Within PET-OMAD-S (machine-learned potential), Si2GeO6 (space group C222) (-1% biaxial strain in the (001) plane) is found to have a cell volume per atom of 14.6 A^3/atom. Li3CoP2O8 (space group P21/m, no. 11) was studied in DFT-r2SCAN, where its maximum atom-resolved spin moment equals 3.060 μB. CrBiMoSb3 (space group Pm, no. 6) was studied in MACE-MPA-0 (machine-learned potential), where its ΔEf equals 0.19 eV atom⁻¹. Au7Ag (space group Pmmm, no. 47) (+0.75% [001] uniaxial strain) was studied in DFT-PBEsol, where its lattice parameter along the a axis equals 2.881 Å, its b-axis lattice constant equals 5.771 Å, its unit-cell parameter c equals 8.155 Å, its mass per unit volume equals 18.21 g/cm^3, its average distance from each atom to its closest neighbor equals 2.877 Å and its shortest Ag nearest-neighbour distance equals 2.875 Å. Within DFT (LDA), CoNiSi4 (space group C2/m, no. 12) (ε_biax = +3% in the (001) plane, all other strains zero) is found to have an average distance from each atom to its closest neighbor of 2.322 Å, a shortest Co nearest-neighbour distance of 2.297 Å and a longest Co–X distance (X = first-shell neighbor) of 2.352 Å. cesium carbonate (space group P63/mcm, no. 193) (keeping the Tl2CO3 lattice) was studied in DFT-PBEsol, where its average electron effective mass equals 0.52 m_e. Within RPBE, Li2PdIn (space group F-43m, no. 216) (+1% [111] uniaxial strain) is found to have a density of states at the Fermi energy of 0.394 states/eV per atom, a Fermi velocity averaged over the Fermi surface of 8.568 10⁵ m/s, an energy difference ΔE with respect to the unstrained lattice of 0.487 meV per atom and a σ (uniaxial, tension positive) of 0.881 GPa. Pd2NCl (space group P42, no. 77) (keeping the Pd2NBr lattice) was studied in optB88-vdW, where its calculated band gap equals 0.00 eV. Within DFT-PBE, cubic ScPb2TaO6 (space group Fm-3m, no. 225) (remark: doubtful) is found to have a mh* (harmonic average over directions) of 0.754 m_e. Within DFT-PBE, Pb2Bi2O5 (space group P21/c, no. 14) is found to have a mass per unit volume of 8.906 g/cm^3, an average distance from each atom to its closest neighbor of 2.198 Å, a lattice parameter along the a axis of 7.316 Å, a unit-cell parameter c of 6.335 Å, a lattice angle β of the conventional cell of 100.2 ° and an average distance from the Pb site to its 5 nearest neighbors of 2.599 Å. Experimentally, Pb2Bi2O5 (phase not stated) has a density of 9 g/cm³. Ca4PBiO (space group I4mm, no. 107) (biaxial ε∥ = +1%, (100) plane) was studied in HSE06@PBE, where its calculated minimum vertical band gap equals 1.996 eV. SrCaGaTaO6 (space group I-4) (+2.4% biaxial strain in the (001) plane) was studied in DFT-PBEsol, where its energy difference ΔE with respect to the unstrained lattice equals 10.24 meV per atom and its average in-plane normal stress (+ tensile, − compressive) equals 5.795 GPa. Within PET-OMat-S (machine-learned potential), GdCuAl (space group P63/mmc) is found to have a lowest q = 0 optical phonon frequency ν_opt (minus sign if imaginary) of 66.08 cm-1. LaAl2P (space group P6222, no. 180) was studied in DFT-PBE, where its mass per unit volume equals 4.211 g/cm^3, its average distance from each atom to its closest neighbor equals 2.656 Å, its lattice parameter along the a axis equals 6.022 Å, its unit-cell parameter c equals 8.431 Å and its average distance from the P site to its 4 nearest neighbors equals 2.451 Å. Mg3ZnO4 (space group R-3m, no. 166) was studied in MACE-MPA-0 (machine-learned potential), where its cell volume per atom equals 9.8 A^3/atom. Within PET-OMat-S (machine-learned potential), an isolated sheet of CoNiBr4 (+0.75% in-plane biaxial strain) is found to have an energy difference ΔE with respect to the unstrained lattice of 0.776 meV per atom and an avg. in-plane σ2D (tension > 0) of 0.413 N/m. Within DFT (LDA), an isolated sheet of Ta3CrSe8 is found to have an average distance from each atom to its closest neighbor of 2.494 Å, a thickness d from the bottommost to the topmost atom of 3.354 Å, a lattice parameter along the a axis of 3.393 Å, a b-axis lattice constant of 11.60 Å and an average distance from the Cr site to its 6 nearest neighbors of 2.468 Å. Lu4Ti3O12 (space group R-3, no. 148) (biaxial ε∥ = -3%, (0001) plane) was studied in SevenNet-0+D3(BJ) (machine-learned potential), where its energy difference ΔE with respect to the unstrained lattice equals 23.04 meV per atom and its average in-plane normal stress (+ tensile, − compressive) equals -11.13 GPa. Within DFT (LDA), OsIrS4 (space group P2/m, no. 10) (P = 0.5 GPa) is found to have a cell volume per atom of 16.2 A^3/atom. Within DFT-r2SCAN, ErBaPI2 (space group P-6m2, no. 187) (P = 6 GPa) is found to have a DOS near EF (about ±0.2 eV) of 0.520 states/eV per atom, a spin polarization near EF of -75.28 % and a maximum atom-resolved spin moment of 2.843 μB. RuFeSe4 (space group P2/m) was studied in DFT (LDA) (remark: without LO-TO splitting), where its highest Γ-point phonon frequency equals 317 cm-1. NaY3S3TeSe (space group P-6, no. 174) was studied in HSE06@PBE, where its calculated band gap equals 2.16 eV. Within DFT-PBEsol, nickel (space group Fm-3m, no. 225) is found to have a lattice parameter along the a axis of 3.463 Å, a mass per unit volume of 9.389 g/cm^3, an average distance from each atom to its closest neighbor of 2.449 Å, a shortest Ni nearest-neighbour distance of 2.449 Å and a longest Ni–X distance (X = first-shell neighbor) of 2.449 Å. Experimentally, Ni (Fm-3m) has a = 3.52 Å (cubic, 300 K) and a density of 8.902 g/cm³ (at STP). LaYNi2O6 (space group P4/mmm, no. 123) was studied in DFT-PBEsol, where its DOS near EF (about ±0.2 eV) equals 0.244 states/eV per atom.